Computed values

Q: What does r²SCAN+U+rVV10 give for CoMn2O6 in No. 64?
A: The Mn quadrupolar coupling constant C_Q (absolute value) is 18.2 MHz and the highest Mn NQR frequency is 5.47 MHz.

Task: estimate the r²SCAN+rVV10 result for CsK2GaBi2 in No. 72.
Answer: K quadrupolar coupling constant C_Q (absolute value) 3.30 MHz, highest K NQR frequency 1.66 MHz, EFG tensor eigenvalue V_zz for Ga 0.86 ×10²¹ V/m², asymmetry parameter of the electric field gradient at Ga 0.34, Ga quadrupolar coupling constant C_Q (absolute value) 3.55 MHz and highest Ga NQR frequency 1.81 MHz

Q: What does r²SCAN give for HfCu4Zn4 in No. 139?
A: The Cu quadrupolar coupling constant C_Q (absolute value) is 11.4 MHz, the highest Cu NQR frequency is 5.81 MHz, the EFG tensor eigenvalue V_zz for Zn is 2.04 ×10²¹ V/m², the asymmetry parameter of the electric field gradient at Zn is 0.84, the Zn quadrupolar coupling constant C_Q (absolute value) is 6.03 MHz and the highest Zn NQR frequency is 1.64 MHz.

Task: estimate the r²SCAN result for VMoRu in No. 129.
Answer: Mo quadrupolar coupling constant C_Q (absolute value) 1.84 MHz, highest Mo NQR frequency 0.552 MHz, EFG tensor eigenvalue V_zz for Ru -0.94 ×10²¹ V/m², asymmetry parameter of the electric field gradient at Ru 0.00, Ru quadrupolar coupling constant C_Q (absolute value) 10.4 MHz and highest Ru NQR frequency 3.12 MHz

Task: estimate the r²SCAN result for Ca4ScHf3As8 in No. 166.
Answer: Hf quadrupolar coupling constant C_Q (absolute value) 320 MHz and highest Hf NQR frequency 62.3 MHz

Task: estimate the r²SCAN result for EuHf(AsO4)2 in C2.
Answer: Hf quadrupolar coupling constant C_Q (absolute value) 1620 MHz, highest Hf NQR frequency 344 MHz, EFG tensor eigenvalue V_zz for As -7.67 ×10²¹ V/m², asymmetry parameter of the electric field gradient at As 0.21, As quadrupolar coupling constant C_Q (absolute value) 57.7 MHz and highest As NQR frequency 29.0 MHz

Task: estimate the r²SCAN result for La12Ni6Te in Im-3.
Answer: Ni quadrupolar coupling constant C_Q (absolute value) 28.6 MHz, highest Ni NQR frequency 14.8 MHz and EFG tensor eigenvalue V_zz for Te 0.00 ×10²¹ V/m²

Q: What does r²SCAN+rVV10 give for C12H8Br2GeN2 in No. 15?
A: The Ge quadrupolar coupling constant C_Q (absolute value) is 58.5 MHz, the highest Ge NQR frequency is 9.59 MHz, the EFG tensor eigenvalue V_zz for Br is 17.8 ×10²¹ V/m², the asymmetry parameter of the electric field gradient at Br is 0.33, the Br quadrupolar coupling constant C_Q (absolute value) is 133 MHz and the highest Br NQR frequency is 67.6 MHz.

Task: estimate the r²SCAN+rVV10 result for MgMnGa4Se8 in C2.
Answer: Mn quadrupolar coupling constant C_Q (absolute value) 11.0 MHz and highest Mn NQR frequency 3.29 MHz

Task: estimate the r²SCAN+rVV10 result for LaCu2Sb2O4S2 in No. 139.
Answer: Cu quadrupolar coupling constant C_Q (absolute value) 17.5 MHz, highest Cu NQR frequency 8.77 MHz, EFG tensor eigenvalue V_zz for Sb -16.3 ×10²¹ V/m², asymmetry parameter of the electric field gradient at Sb 0.00, Sb quadrupolar coupling constant C_Q (absolute value) 214 MHz and highest Sb NQR frequency 64.1 MHz

Q: What does r²SCAN+rVV10 give for Cs2Cu2TiS4 in No. 132?
A: The Cu quadrupolar coupling constant C_Q (absolute value) is 10.0 MHz, the highest Cu NQR frequency is 5.13 MHz, the EFG tensor eigenvalue V_zz for Ti is 1.50 ×10²¹ V/m², the asymmetry parameter of the electric field gradient at Ti is 0.00, the Ti quadrupolar coupling constant C_Q (absolute value) is 8.95 MHz and the highest Ti NQR frequency is 1.92 MHz.

Task: estimate the r²SCAN+U result for Ba2GdFeO6 in No. 225.
Answer: Gd quadrupolar coupling constant C_Q (absolute value) 9.83 MHz, highest Gd NQR frequency 4.92 MHz, EFG tensor eigenvalue V_zz for Fe -0.33 ×10²¹ V/m², asymmetry parameter of the electric field gradient at Fe 0.00, EFG tensor eigenvalue V_zz for O 9.83 ×10²¹ V/m² and asymmetry parameter of the electric field gradient at O 0.01

Q: What does r²SCAN give for ScTaRh2 in P4/mmm?
A: The Ta quadrupolar coupling constant C_Q (absolute value) is 87.9 MHz, the highest Ta NQR frequency is 18.8 MHz, the EFG tensor eigenvalue V_zz for Rh is 3.72 ×10²¹ V/m² and the asymmetry parameter of the electric field gradient at Rh is 0.00.

Q: What does r²SCAN give for BaZnIn2Sn in I4mm?
A: The Zn quadrupolar coupling constant C_Q (absolute value) is 0.398 MHz, the highest Zn NQR frequency is 0.120 MHz, the EFG tensor eigenvalue V_zz for In is 9.07 ×10²¹ V/m², the asymmetry parameter of the electric field gradient at In is 0.67, the In quadrupolar coupling constant C_Q (absolute value) is 169 MHz and the highest In NQR frequency is 27.2 MHz.

Q: What does r²SCAN give for La2MnPt4Ge3 in P-4m2?
A: The Mn quadrupolar coupling constant C_Q (absolute value) is 25.1 MHz and the highest Mn NQR frequency is 7.52 MHz.

Q: What does r²SCAN+U give for CaMnTeO6 in No. 149?
A: The O quadrupolar coupling constant C_Q (absolute value) is 5.87 MHz and the highest O NQR frequency is 1.58 MHz.

Task: estimate the r²SCAN result for BaZnGeO4 in No. 173.
Answer: Ge quadrupolar coupling constant C_Q (absolute value) 8.88 MHz and highest Ge NQR frequency 1.46 MHz

Q: What does r²SCAN give for SrAc2H4S2 in No. 139?
A: The S quadrupolar coupling constant C_Q (absolute value) is 1.02 MHz and the highest S NQR frequency is 0.510 MHz.

Q: What does r²SCAN+rVV10 give for CsRbMgBr4 in No. 11?
A: The Rb quadrupolar coupling constant C_Q (absolute value) is 10.1 MHz, the highest Rb NQR frequency is 5.29 MHz, the EFG tensor eigenvalue V_zz for Mg is -0.37 ×10²¹ V/m², the asymmetry parameter of the electric field gradient at Mg is 0.98, the Mg quadrupolar coupling constant C_Q (absolute value) is 1.79 MHz and the highest Mg NQR frequency is 0.476 MHz.

Q: What does r²SCAN give for SrCaZn in No. 129?
A: The Ca quadrupolar coupling constant C_Q (absolute value) is 0.789 MHz, the highest Ca NQR frequency is 0.169 MHz, the EFG tensor eigenvalue V_zz for Zn is -0.16 ×10²¹ V/m², the asymmetry parameter of the electric field gradient at Zn is 0.00, the Zn quadrupolar coupling constant C_Q (absolute value) is 0.477 MHz and the highest Zn NQR frequency is 0.143 MHz.

Task: estimate the r²SCAN+rVV10 result for MnSbSe2 in P21/m.
Answer: Sb quadrupolar coupling constant C_Q (absolute value) 341 MHz and highest Sb NQR frequency 101 MHz

Q: What does r²SCAN give for Ca3MnTa3N8 in No. 166?
A: The Mn quadrupolar coupling constant C_Q (absolute value) is 15.0 MHz, the highest Mn NQR frequency is 4.49 MHz, the EFG tensor eigenvalue V_zz for Ta is -11.5 ×10²¹ V/m², the asymmetry parameter of the electric field gradient at Ta is 0.47, the Ta quadrupolar coupling constant C_Q (absolute value) is 885 MHz and the highest Ta NQR frequency is 185 MHz.

Q: What does r²SCAN+rVV10 give for Rb2MnHf2Se6 in C2/m?
A: The Mn quadrupolar coupling constant C_Q (absolute value) is 2.97 MHz, the highest Mn NQR frequency is 0.886 MHz, the EFG tensor eigenvalue V_zz for Hf is -1.94 ×10²¹ V/m², the asymmetry parameter of the electric field gradient at Hf is 0.27, the Hf quadrupolar coupling constant C_Q (absolute value) is 158 MHz and the highest Hf NQR frequency is 33.6 MHz.

Task: estimate the r²SCAN result for SrPdAl4 in No. 63.
Answer: Pd quadrupolar coupling constant C_Q (absolute value) 31.5 MHz and highest Pd NQR frequency 8.41 MHz

Q: What does r²SCAN+rVV10 give for RbKZn2BiAs in No. 156?
A: The K quadrupolar coupling constant C_Q (absolute value) is 1.05 MHz, the highest K NQR frequency is 0.527 MHz, the EFG tensor eigenvalue V_zz for Bi is -11.5 ×10²¹ V/m², the asymmetry parameter of the electric field gradient at Bi is 0.00, the Bi quadrupolar coupling constant C_Q (absolute value) is 118 MHz and the highest Bi NQR frequency is 19.6 MHz.

Task: estimate the r²SCAN result for Li8LuO6 in No. 148.
Answer: O quadrupolar coupling constant C_Q (absolute value) 0.419 MHz and highest O NQR frequency 0.113 MHz

Q: What does r²SCAN give for RuCuSn4 in No. 140?
A: The Cu quadrupolar coupling constant C_Q (absolute value) is 28.4 MHz, the highest Cu NQR frequency is 14.2 MHz, the EFG tensor eigenvalue V_zz for Sn is 9.78 ×10²¹ V/m² and the asymmetry parameter of the electric field gradient at Sn is 0.90.

Q: What does r²SCAN+U give for CuTiF6 in No. 15?
A: The Ti quadrupolar coupling constant C_Q (absolute value) is 22.6 MHz and the highest Ti NQR frequency is 4.79 MHz.

Task: estimate the r²SCAN result for SrMgZn2 in Pnma.
Answer: Mg quadrupolar coupling constant C_Q (absolute value) 4.63 MHz and highest Mg NQR frequency 1.30 MHz

Task: estimate the r²SCAN+U result for Sr2ScMoO6 in No. 12.
Answer: Sc quadrupolar coupling constant C_Q (absolute value) 9.38 MHz, highest Sc NQR frequency 1.97 MHz, EFG tensor eigenvalue V_zz for Mo 6.80 ×10²¹ V/m², asymmetry parameter of the electric field gradient at Mo 0.18, Mo quadrupolar coupling constant C_Q (absolute value) 3.62 MHz and highest Mo NQR frequency 1.08 MHz

Task: estimate the r²SCAN result for Ca3InO in No. 194.
Answer: In quadrupolar coupling constant C_Q (absolute value) 42.4 MHz, highest In NQR frequency 7.06 MHz, EFG tensor eigenvalue V_zz for O -2.12 ×10²¹ V/m², asymmetry parameter of the electric field gradient at O 0.00, O quadrupolar coupling constant C_Q (absolute value) 1.31 MHz and highest O NQR frequency 0.394 MHz

Q: What does r²SCAN+rVV10 give for NaLaCdCl6 in P-31c?
A: The Cl quadrupolar coupling constant C_Q (absolute value) is 11.7 MHz and the highest Cl NQR frequency is 6.74 MHz.